Computed values

Calculations on HfZrCN (P2/m) (started as P2/m (form 2)) with SevenNet-0 (machine-learned potential) yield a relative energy E<sub>rel</sub> vs. the P2/m (form 1) polymorph of -1.580 meV/atom.